Relaxed structures from a DFT study of the reaction Ti* + WCl6(g) → [1 W in Ti's place, with 2 Cl adsorbed]* + TiCl4(g) at a top Ti atom (originally bonded to 5 O) on bare anatase TiO2(101)

They can include metastable forms and reference structures, such as a clean host or a free molecule. Learned potentials proposed many of the starting structures, and made any amorphous part.

A slab (Cl2O128Ti63W), relaxed in r2SCAN+rVV10 with the first 48 atoms held:
194
Lattice="12.7285 0 0 -3.7716 12.1569 0 0 0 32.5" pbc="T T F"
O 11.499 0.903 6
O 6.255 2.423 6
O 1.01 3.942 6
O 8.494 5.462 6
O 3.249 6.982 6
O -1.995 8.501 6
O 5.488 10.021 6
O 0.244 11.54 6
O 8.688 0.63 6.66
O 3.443 2.15 6.66
O 10.927 3.67 6.66
O 5.682 5.189 6.66
O 0.438 6.709 6.66
O 7.922 8.229 6.66
O 2.677 9.748 6.66
O -2.568 11.268 6.66
Ti 2.732 0.33 6.878
Ti 10.216 1.849 6.878
Ti 4.971 3.369 6.878
Ti -0.273 4.889 6.878
Ti 7.211 6.408 6.878
Ti 1.966 7.928 6.878
Ti 9.45 9.448 6.878
Ti 4.205 10.967 6.878
Ti 12.449 0.203 7.408
O 1.151 1.494 7.402
Ti 7.205 1.722 7.408
O 8.635 3.014 7.402
Ti 1.96 3.242 7.408
O 3.39 4.533 7.402
Ti 9.444 4.762 7.408
O -1.854 6.053 7.402
Ti 4.199 6.281 7.408
O 5.63 7.573 7.402
Ti -1.045 7.801 7.408
O 0.385 9.092 7.402
Ti 6.439 9.32 7.408
O 7.869 10.612 7.402
Ti 1.194 10.84 7.408
O 2.624 12.132 7.402
O 10.98 1.286 8.378
O 5.735 2.806 8.378
O 0.491 4.326 8.378
O 7.974 5.845 8.378
O 2.73 7.365 8.378
O -2.515 8.884 8.378
O 4.969 10.404 8.378
O -0.276 11.924 8.378
O 7.547 1.47 9.449
O 9.787 4.51 9.445
O 4.54 6.025 9.448
O -0.7 7.551 9.447
O 6.782 9.071 9.447
O -3.703 12.108 9.45
O 2.307 2.985 9.466
O 1.538 10.585 9.46
Ti 11.387 0.992 10.321
Ti 6.133 2.505 10.32
Ti 0.925 4.005 10.314
Ti 8.378 5.546 10.319
Ti 3.129 7.062 10.32
Ti -2.107 8.588 10.321
Ti 5.371 10.111 10.32
Ti 0.132 11.627 10.314
O 4.701 1.219 10.391
O -0.543 2.745 10.379
O 6.936 4.263 10.379
O 1.695 5.78 10.381
O 9.175 7.307 10.376
O 3.931 8.823 10.38
O -1.307 10.344 10.384
O 6.172 11.864 10.379
O 2.378 0.59 10.937
O 9.858 2.114 10.927
O 4.614 3.629 10.938
O -0.633 5.155 10.926
O 6.85 6.673 10.923
O 1.609 8.189 10.933
O 9.094 9.714 10.931
O 3.847 11.229 10.932
Ti 8.434 0.825 10.985
Ti 10.679 3.868 10.981
Ti 5.425 5.378 10.983
Ti 0.175 6.888 10.984
Ti 7.665 8.419 10.978
Ti 2.429 9.927 11
Ti -2.826 11.461 10.99
Ti 3.196 2.328 11.062
O 12.243 0.361 11.843
O 6.987 1.872 11.846
O 9.234 4.921 11.838
O 3.99 6.44 11.845
O -1.254 7.957 11.841
O 6.223 9.476 11.843
O 1.748 3.395 11.856
O 0.991 10.998 11.859
O 8.757 0.564 12.947
O 11.003 3.613 12.944
O 5.761 5.127 12.946
O 7.997 8.17 12.941
O 3.523 2.082 13
O 0.524 6.66 12.952
O 2.768 9.681 12.981
O -2.481 11.218 12.963
Ti 12.58 0.119 13.812
Ti 7.314 1.63 13.8
Ti 2.132 3.114 13.813
Ti 9.572 4.667 13.8
Ti 4.312 6.183 13.803
Ti -0.914 7.714 13.806
Ti 6.56 9.24 13.799
Ti 1.31 10.762 13.777
O 5.903 0.328 13.915
O 0.668 1.854 13.88
O 8.137 3.378 13.858
O 2.895 4.897 13.864
O 10.384 6.418 13.862
O 5.133 7.937 13.873
O -0.109 9.465 13.873
O 7.371 10.979 13.855
O 11.063 1.232 14.398
O 5.822 2.741 14.445
O 0.564 4.269 14.399
O 8.058 5.786 14.407
Ti 8.859 7.54 14.45
O -2.434 8.825 14.404
Ti -0.855 2.995 14.466
Ti 6.62 4.498 14.457
Ti 1.358 6 14.471
O 2.822 7.294 14.464
Ti 3.631 9.037 14.513
O 5.058 10.338 14.455
Ti -1.639 10.584 14.49
O -0.187 11.854 14.472
Ti 5.855 12.111 14.465
Ti 4.411 1.437 14.686
O 8.21 0.992 15.335
O 10.45 4.026 15.335
O 5.199 5.533 15.333
O -0.042 7.071 15.343
O 7.453 8.587 15.329
O 2.954 2.53 15.389
O 2.196 10.081 15.361
O -3.061 11.618 15.357
O -0.474 2.696 16.412
O 7.01 4.254 16.418
O 1.718 5.69 16.419
O 9.236 7.261 16.415
O -1.297 10.249 16.437
O 6.258 11.861 16.406
O 4.755 1.206 16.529
O 4.035 8.762 16.512
Ti 5.537 5.282 17.338
Ti 7.792 8.35 17.334
Ti 2.434 9.968 17.274
Ti 8.497 0.777 17.352
O 1.869 0.956 17.416
Ti 3.344 2.22 17.404
O 9.339 2.516 17.361
Ti 10.78 3.784 17.374
O 4.102 4.045 17.442
O -1.158 5.537 17.368
Ti 0.28 6.827 17.382
O 6.262 7.113 17.367
O 1.079 8.566 17.393
O 8.539 10.088 17.427
Ti -2.717 11.384 17.399
O 3.311 11.628 17.378
Ti 0.286 2.145 17.916
Ti 7.771 3.679 17.93
Ti 2.464 5.125 17.918
Ti 9.994 6.689 17.928
Ti -0.515 9.712 17.938
Ti 6.988 11.324 17.917
O 0.983 10.96 18.048
O 12.293 0.327 18.135
O 7.057 1.889 18.107
O 1.79 3.355 18.137
O 3.991 6.466 18.055
O 6.204 9.472 18.06
O 9.304 4.879 18.16
O -1.21 7.894 18.168
W 4.737 8.226 18.191
Ti 5.586 0.599 18.378
O 9.456 0.074 18.772
O 11.721 3.084 18.784
O 6.481 4.654 18.771
O 1.23 6.127 18.795
O 8.679 7.636 18.766
O 3.377 9.222 18.832
O -1.788 10.677 18.81
O 4.183 1.626 18.894
Cl 5.426 7.728 20.346
Cl 6.264 0.029 20.427

A slab (Cl2O128Ti63W), relaxed in r2SCAN+rVV10 with the first 48 atoms held:
194
Lattice="12.7285 0 0 -3.7716 12.1569 0 0 0 32.5" pbc="T T F"
O 11.499 0.903 6
O 6.255 2.423 6
O 1.01 3.942 6
O 8.494 5.462 6
O 3.249 6.982 6
O -1.995 8.501 6
O 5.488 10.021 6
O 0.244 11.54 6
O 8.688 0.63 6.66
O 3.443 2.15 6.66
O 10.927 3.67 6.66
O 5.682 5.189 6.66
O 0.438 6.709 6.66
O 7.922 8.229 6.66
O 2.677 9.748 6.66
O -2.568 11.268 6.66
Ti 2.732 0.33 6.878
Ti 10.216 1.849 6.878
Ti 4.971 3.369 6.878
Ti -0.273 4.889 6.878
Ti 7.211 6.408 6.878
Ti 1.966 7.928 6.878
Ti 9.45 9.448 6.878
Ti 4.205 10.967 6.878
Ti 12.449 0.203 7.408
O 1.151 1.494 7.402
Ti 7.205 1.722 7.408
O 8.635 3.014 7.402
Ti 1.96 3.242 7.408
O 3.39 4.533 7.402
Ti 9.444 4.762 7.408
O -1.854 6.053 7.402
Ti 4.199 6.281 7.408
O 5.63 7.573 7.402
Ti -1.045 7.801 7.408
O 0.385 9.092 7.402
Ti 6.439 9.32 7.408
O 7.869 10.612 7.402
Ti 1.194 10.84 7.408
O 2.624 12.132 7.402
O 10.98 1.286 8.378
O 5.735 2.806 8.378
O 0.491 4.326 8.378
O 7.974 5.845 8.378
O 2.73 7.365 8.378
O -2.515 8.884 8.378
O 4.969 10.404 8.378
O -0.276 11.924 8.378
O 2.301 2.991 9.449
O 4.538 6.029 9.445
O 6.781 9.073 9.445
O -3.709 12.109 9.449
O 7.551 1.468 9.45
O 9.792 4.506 9.465
O -0.699 7.547 9.45
O 1.541 10.585 9.46
Ti 11.382 0.994 10.319
Ti 6.141 2.51 10.322
Ti 0.889 4.027 10.319
Ti 8.409 5.524 10.312
Ti 3.131 7.064 10.319
Ti -2.111 8.584 10.322
Ti 5.374 10.11 10.319
Ti 0.131 11.624 10.317
O 4.701 1.22 10.383
O -0.548 2.746 10.386
O 6.942 4.262 10.38
O 1.691 5.785 10.38
O 9.181 7.301 10.38
O 3.929 8.826 10.378
O -1.307 10.342 10.383
O 6.17 11.864 10.38
O 2.376 0.592 10.918
O 9.858 2.111 10.944
O 4.614 3.631 10.921
O -0.629 5.153 10.944
O 6.849 6.675 10.912
O 1.609 8.191 10.942
O 9.093 9.711 10.921
O 3.848 11.229 10.942
Ti 8.429 0.825 10.991
Ti 3.187 2.341 10.983
Ti 5.436 5.386 10.975
Ti 0.177 6.9 10.991
Ti 7.661 8.406 10.975
Ti 2.428 9.932 11
Ti -2.826 11.456 10.983
Ti 10.682 3.851 11.064
O 12.242 0.367 11.844
O 6.994 1.875 11.844
O 1.743 3.392 11.844
O 3.991 6.444 11.841
O -1.252 7.958 11.845
O 6.222 9.473 11.841
O 9.231 4.92 11.856
O 0.99 10.991 11.858
O 3.513 2.087 12.946
O 5.76 5.133 12.934
O 7.998 8.171 12.934
O -2.487 11.22 12.946
O 8.765 0.566 12.963
O 11.01 3.608 12.994
O 0.522 6.655 12.964
O 2.771 9.679 12.991
Ti 12.567 0.127 13.797
Ti 7.332 1.631 13.814
Ti 2.067 3.153 13.797
Ti 9.623 4.63 13.81
Ti 4.315 6.188 13.795
Ti -0.92 7.707 13.815
Ti 6.564 9.238 13.795
Ti 1.314 10.753 13.786
O 5.904 0.329 13.876
O 0.663 1.854 13.912
O 8.152 3.37 13.871
O 2.884 4.909 13.852
O 10.391 6.409 13.872
O 5.129 7.942 13.872
O -0.1 9.458 13.876
O 7.36 10.985 13.852
O 11.064 1.224 14.446
O 5.819 2.747 14.395
O 0.575 4.264 14.446
Ti 6.637 4.51 14.44
O 8.053 5.787 14.398
Ti 8.854 7.519 14.441
O -2.434 8.822 14.395
O -0.192 11.862 14.42
Ti 4.377 1.471 14.466
Ti 1.365 6.02 14.488
O 2.823 7.3 14.47
Ti 3.632 9.045 14.523
O 5.059 10.334 14.47
Ti -1.642 10.577 14.465
Ti 5.848 12.107 14.488
Ti -0.831 2.954 14.691
O 2.98 2.528 15.333
O 5.208 5.536 15.32
O 7.45 8.579 15.32
O -3.066 11.598 15.333
O 8.193 0.985 15.357
O 10.431 4.035 15.386
O -0.048 7.077 15.357
O 2.205 10.096 15.381
O 4.77 1.198 16.411
O 7.003 4.223 16.405
O 1.73 5.733 16.429
O 9.236 7.253 16.405
O -1.265 10.282 16.41
O 6.231 11.842 16.429
O -0.496 2.708 16.524
O 4.029 8.753 16.536
Ti 3.246 2.259 17.348
Ti 5.535 5.266 17.321
Ti 7.805 8.347 17.322
Ti 2.445 9.92 17.305
Ti -2.73 11.424 17.348
Ti 8.525 0.761 17.397
O 1.847 0.981 17.359
O 9.338 2.492 17.411
Ti 10.822 3.748 17.4
O 4.096 4.051 17.399
O -1.148 5.536 17.412
Ti 0.265 6.827 17.396
O 6.262 7.107 17.363
O 1.088 8.581 17.418
O 8.538 10.081 17.398
O 3.321 11.611 17.418
Ti 5.507 0.66 17.928
Ti 7.779 3.678 17.919
Ti 2.474 5.156 17.925
Ti 9.986 6.674 17.919
Ti -0.533 9.739 17.928
Ti 7.003 11.303 17.925
O 12.265 0.314 18.084
O 7.044 1.855 18.14
O 1.8 3.387 18.084
O 9.276 4.886 18.138
O 4.006 6.455 18.078
O -1.219 7.917 18.14
O 6.216 9.454 18.076
O 1.01 10.977 18.089
W 4.763 8.211 18.207
Ti 0.327 2.101 18.375
O 9.469 0.044 18.807
O 4.209 1.589 18.774
O 6.472 4.636 18.758
O 1.229 6.137 18.807
O 8.684 7.639 18.758
O -1.804 10.703 18.773
O 11.66 3.13 18.888
O 3.402 9.214 18.859
Cl 1.047 1.571 20.423
Cl 5.444 7.708 20.361

A slab (Cl2O128Ti63W), relaxed in r2SCAN+rVV10 with the first 48 atoms held:
194
Lattice="12.7285 0 0 -3.7716 12.1569 0 0 0 32.5" pbc="T T F"
O 11.499 0.903 6
O 6.255 2.423 6
O 1.01 3.942 6
O 8.494 5.462 6
O 3.249 6.982 6
O -1.995 8.501 6
O 5.488 10.021 6
O 0.244 11.54 6
O 8.688 0.63 6.66
O 3.443 2.15 6.66
O 10.927 3.67 6.66
O 5.682 5.189 6.66
O 0.438 6.709 6.66
O 7.922 8.229 6.66
O 2.677 9.748 6.66
O -2.568 11.268 6.66
Ti 2.732 0.33 6.878
Ti 10.216 1.849 6.878
Ti 4.971 3.369 6.878
Ti -0.273 4.889 6.878
Ti 7.211 6.408 6.878
Ti 1.966 7.928 6.878
Ti 9.45 9.448 6.878
Ti 4.205 10.967 6.878
Ti 12.449 0.203 7.408
O 1.151 1.494 7.402
Ti 7.205 1.722 7.408
O 8.635 3.014 7.402
Ti 1.96 3.242 7.408
O 3.39 4.533 7.402
Ti 9.444 4.762 7.408
O -1.854 6.053 7.402
Ti 4.199 6.281 7.408
O 5.63 7.573 7.402
Ti -1.045 7.801 7.408
O 0.385 9.092 7.402
Ti 6.439 9.32 7.408
O 7.869 10.612 7.402
Ti 1.194 10.84 7.408
O 2.624 12.132 7.402
O 10.98 1.286 8.378
O 5.735 2.806 8.378
O 0.491 4.326 8.378
O 7.974 5.845 8.378
O 2.73 7.365 8.378
O -2.515 8.884 8.378
O 4.969 10.404 8.378
O -0.276 11.924 8.378
O 9.787 4.51 9.446
O -0.699 7.551 9.448
O 6.781 9.076 9.449
O -3.705 12.109 9.45
O 7.546 1.468 9.451
O 2.306 2.986 9.464
O 4.536 6.026 9.451
O 1.543 10.582 9.468
Ti 11.387 0.992 10.321
Ti 6.132 2.504 10.319
Ti 0.924 4.005 10.313
Ti 8.378 5.546 10.318
Ti 3.126 7.063 10.32
Ti -2.106 8.591 10.321
Ti 5.369 10.113 10.32
Ti 0.141 11.62 10.294
O 4.701 1.217 10.39
O -0.546 2.747 10.378
O 6.935 4.264 10.378
O 1.696 5.781 10.383
O 9.175 7.308 10.376
O 3.929 8.825 10.381
O -1.306 10.345 10.382
O 6.17 11.863 10.382
O 2.376 0.591 10.932
O 9.857 2.113 10.931
O 4.613 3.629 10.936
O -0.634 5.156 10.929
O 6.85 6.674 10.917
O 1.61 8.189 10.941
O 9.093 9.714 10.93
O 3.848 11.228 10.942
Ti 8.433 0.827 10.99
Ti 10.678 3.868 10.983
Ti 5.426 5.377 10.982
Ti 0.173 6.887 10.988
Ti 7.667 8.418 10.977
Ti 2.443 9.916 11.04
Ti -2.822 11.464 10.992
Ti 3.195 2.323 11.062
O 12.24 0.362 11.843
O 6.987 1.874 11.845
O 9.232 4.922 11.838
O -1.254 7.958 11.841
O 6.209 9.466 11.849
O 1.744 3.397 11.854
O 3.993 6.457 11.851
O 0.986 11.001 11.852
O 10.999 3.614 12.947
O 5.757 5.139 12.94
O 7.988 8.172 12.936
O 8.753 0.564 12.956
O 3.519 2.091 12.992
O 0.525 6.666 12.957
O 2.76 9.685 13.022
O -2.49 11.22 12.96
Ti 1.314 10.76 13.727
Ti 12.574 0.122 13.81
Ti 7.304 1.627 13.802
Ti 2.124 3.118 13.808
Ti 9.568 4.671 13.801
Ti 4.299 6.192 13.798
Ti -0.915 7.725 13.807
Ti 6.547 9.25 13.794
O 5.894 0.334 13.902
O 0.657 1.86 13.876
O 8.134 3.378 13.852
O 2.887 4.907 13.863
O 10.381 6.422 13.853
O 5.121 7.946 13.941
O -0.114 9.471 13.868
O 7.357 10.982 13.855
O 11.056 1.234 14.407
O 5.814 2.743 14.435
O 0.559 4.273 14.403
Ti 6.619 4.494 14.443
O 8.056 5.788 14.411
Ti 8.863 7.542 14.435
O -2.435 8.831 14.401
Ti -0.861 2.997 14.471
Ti 1.35 6.004 14.481
O 2.817 7.3 14.494
O 5.051 10.339 14.485
Ti -1.635 10.597 14.49
O -0.204 11.868 14.451
Ti 5.846 12.117 14.479
Ti 4.4 1.43 14.679
Ti 3.65 9.022 14.665
O 8.194 0.991 15.344
O 10.442 4.034 15.338
O 5.194 5.524 15.324
O -0.051 7.075 15.347
O 7.458 8.592 15.321
O 2.94 2.525 15.378
O 2.136 10.136 15.368
O -3.067 11.626 15.35
O -0.484 2.705 16.419
O 7.002 4.231 16.402
O 1.709 5.691 16.426
O 9.258 7.281 16.404
O -1.29 10.278 16.442
O 6.249 11.867 16.418
O 4.741 1.198 16.524
O 3.89 8.868 16.642
Ti 2.43 9.965 17.174
Ti 5.5 5.213 17.3
O 6.292 7.09 17.346
Ti 7.843 8.396 17.296
Ti 8.47 0.775 17.361
O 1.847 0.968 17.403
Ti 3.326 2.201 17.392
O 9.334 2.517 17.369
Ti 10.764 3.794 17.374
O 4.086 4.016 17.403
O -1.161 5.547 17.374
Ti 0.276 6.846 17.386
O 1.053 8.587 17.383
O 8.545 10.108 17.391
Ti -2.715 11.402 17.394
O 3.284 11.64 17.412
Ti 0.269 2.16 17.928
Ti 7.763 3.673 17.924
Ti 2.455 5.129 17.926
Ti 9.998 6.698 17.926
Ti 6.978 11.338 17.93
Ti -0.513 9.739 17.953
O 12.281 0.335 18.146
O 7.045 1.895 18.1
O 1.779 3.36 18.148
O 4.011 6.414 18.082
O 6.235 9.471 18.1
O 0.959 10.973 18.114
O 9.289 4.893 18.151
O -1.212 7.903 18.181
Ti 5.556 0.579 18.394
W 5.011 8.026 18.43
O 8.686 7.667 18.748
O 9.44 0.069 18.784
O 11.705 3.098 18.792
O 6.453 4.637 18.751
O 1.238 6.148 18.799
O -1.818 10.688 18.812
O 4.149 1.624 18.887
Cl 3.233 9.234 19.464
O 5.548 7.631 19.982
Cl 6.244 0.166 20.482

A slab (Cl2O128Ti63W), relaxed in r2SCAN+rVV10 with the first 48 atoms held:
194
Lattice="12.7285 0 0 -3.7716 12.1569 0 0 0 32.5" pbc="T T F"
O 11.499 0.903 6
O 6.255 2.423 6
O 1.01 3.942 6
O 8.494 5.462 6
O 3.249 6.982 6
O -1.995 8.501 6
O 5.488 10.021 6
O 0.244 11.54 6
O 8.688 0.63 6.66
O 3.443 2.15 6.66
O 10.927 3.67 6.66
O 5.682 5.189 6.66
O 0.438 6.709 6.66
O 7.922 8.229 6.66
O 2.677 9.748 6.66
O -2.568 11.268 6.66
Ti 2.732 0.33 6.878
Ti 10.216 1.849 6.878
Ti 4.971 3.369 6.878
Ti -0.273 4.889 6.878
Ti 7.211 6.408 6.878
Ti 1.966 7.928 6.878
Ti 9.45 9.448 6.878
Ti 4.205 10.967 6.878
Ti 12.449 0.203 7.408
O 1.151 1.494 7.402
Ti 7.205 1.722 7.408
O 8.635 3.014 7.402
Ti 1.96 3.242 7.408
O 3.39 4.533 7.402
Ti 9.444 4.762 7.408
O -1.854 6.053 7.402
Ti 4.199 6.281 7.408
O 5.63 7.573 7.402
Ti -1.045 7.801 7.408
O 0.385 9.092 7.402
Ti 6.439 9.32 7.408
O 7.869 10.612 7.402
Ti 1.194 10.84 7.408
O 2.624 12.132 7.402
O 10.98 1.286 8.378
O 5.735 2.806 8.378
O 0.491 4.326 8.378
O 7.974 5.845 8.378
O 2.73 7.365 8.378
O -2.515 8.884 8.378
O 4.969 10.404 8.378
O -0.276 11.924 8.378
O 9.788 4.505 9.448
O 4.544 6.029 9.444
O -0.706 7.547 9.449
O 6.784 9.068 9.447
O 1.533 10.595 9.44
O 7.553 1.469 9.464
O 2.305 2.987 9.451
O -3.701 12.106 9.469
Ti 11.413 0.966 10.314
Ti 6.178 2.482 10.314
Ti 0.893 4.02 10.322
Ti 8.382 5.541 10.321
Ti 3.132 7.061 10.319
Ti -2.112 8.591 10.32
Ti 5.381 10.118 10.319
Ti 0.107 11.646 10.313
O 4.704 1.225 10.383
O -0.54 2.737 10.384
O 6.941 4.259 10.381
O 1.691 5.783 10.376
O 9.18 7.302 10.381
O 3.933 8.824 10.375
O -1.31 10.343 10.389
O 6.181 11.859 10.39
O 2.379 0.594 10.938
O 9.86 2.111 10.933
O 4.612 3.635 10.93
O -0.631 5.148 10.928
O 6.854 6.67 10.928
O 1.606 8.192 10.918
O 9.094 9.709 10.936
Ti 2.424 9.937 10.941
O 3.851 11.231 10.926
Ti 3.2 2.358 10.989
Ti 10.666 3.845 10.984
Ti 5.422 5.368 10.976
Ti 0.178 6.892 10.98
Ti 7.663 8.412 10.98
Ti 8.457 0.815 11.064
Ti -2.813 11.444 11.063
O 1.756 3.4 11.847
O 9.238 4.911 11.843
O 3.984 6.424 11.837
O -1.25 7.966 11.847
O 6.239 9.486 11.843
O 0.975 10.998 11.845
O 12.231 0.35 11.865
O 7 1.877 11.859
O 5.767 5.133 12.948
O 0.517 6.65 12.944
O 8.01 8.173 12.949
O 2.75 9.701 12.909
O 8.777 0.562 12.995
O 3.523 2.083 12.961
O 11.01 3.597 12.953
O -2.48 11.206 12.995
Ti 12.612 0.077 13.806
Ti 7.393 1.591 13.812
Ti 2.082 3.139 13.812
Ti 9.583 4.656 13.807
Ti 4.325 6.176 13.802
Ti -0.926 7.718 13.797
O 5.126 7.942 13.809
Ti 6.574 9.243 13.799
Ti 1.267 10.793 13.757
O 5.909 0.339 13.879
O 0.663 1.848 13.874
O 8.155 3.366 13.882
O 2.907 4.891 13.87
O 10.385 6.415 13.865
O -0.094 9.454 13.912
O 7.393 10.958 13.924
Ti 3.618 9.061 14.346
O 5.822 2.757 14.402
O 0.578 4.259 14.409
O 8.066 5.773 14.413
O 2.812 7.305 14.399
O -2.429 8.816 14.44
O 5.057 10.33 14.442
O 11.067 1.216 14.46
Ti 4.405 1.496 14.482
Ti -0.871 2.956 14.477
Ti 6.621 4.489 14.458
Ti 1.367 6.012 14.459
Ti 8.852 7.525 14.46
O -0.174 11.862 14.465
Ti -1.601 10.545 14.671
Ti 5.908 12.073 14.688
O 10.458 4.019 15.343
O 5.224 5.557 15.347
O -0.034 7.049 15.335
O 7.414 8.534 15.341
O 2.239 10.1 15.333
O 8.201 0.981 15.388
O 2.973 2.512 15.359
O -3.048 11.638 15.38
O 4.06 8.659 16.333
O 4.824 1.256 16.43
O -0.451 2.709 16.423
O 7.012 4.204 16.429
O 1.779 5.725 16.413
O 9.228 7.25 16.422
O -1.282 10.282 16.515
O 6.226 11.789 16.532
Ti 2.337 9.962 17.243
Ti 7.834 8.368 17.347
Ti 8.605 0.695 17.401
O 1.892 0.968 17.413
Ti 3.298 2.24 17.39
O 9.371 2.49 17.382
Ti 10.799 3.774 17.379
O 4.112 4.046 17.436
Ti 5.575 5.221 17.375
O -1.143 5.528 17.364
Ti 0.269 6.839 17.35
O 1.105 8.568 17.369
O 8.52 10.094 17.394
Ti -2.694 11.348 17.364
O 3.356 11.587 17.442
O 6.308 7.05 17.46
Ti 5.58 0.678 17.928
Ti 0.293 2.139 17.929
Ti 7.811 3.626 17.926
Ti 2.476 5.159 17.93
Ti 10.001 6.675 17.928
W 4.728 8.219 17.886
O 1.001 11.014 17.975
O 12.304 0.359 18.121
O 1.824 3.361 18.137
O -1.222 7.89 18.103
O 6.172 9.388 18.098
O 7.084 1.847 18.161
O 9.312 4.861 18.155
O 4.056 6.447 18.178
Ti -0.491 9.681 18.353
Ti 7.11 11.292 18.375
O 4.255 1.561 18.803
O 11.748 3.097 18.797
O 6.51 4.581 18.795
O 1.219 6.13 18.779
O 8.721 7.646 18.777
O 3.486 9.124 18.789
O 9.464 0.134 18.894
O -1.874 10.706 18.863
Cl 0.335 9.271 20.392
Cl 7.703 10.597 20.413
